DFT results

crystal; symmetry; case; functional; result
ScHf3; P63/mmc; (0001) surface, 5.0 Å film; DFT-PBE; electron work function 4.00 eV
BST50; Cm; neutral titanium monovacancy (site 1 of 2), simulation box of 30 atoms; DFT-PBEsol; "average nearest-neighbor outward relaxation at the defect site 0.131 Å; max. displacement of host atoms 0.258 Å"